Calculations on MeOH adsorbed on bare Ge(100), with buckled dimers (p(2×2)) (coverage 0.78 per nm², intact) with r2SCAN+rVV10 yield a shortest bond from adsorbate O to surface Ge of 2.13 Å, a largest change in C-O bond length on adsorption of 0.032 Å, a largest change in O-H bond length on adsorption of 0.009 Å and a largest change in C-H bond length on adsorption of -0.006 Å.